Q: What does r2SCAN give for Cr2PdPt9 in #123?
A: The formation energy per atom is -0.24 eV/atom.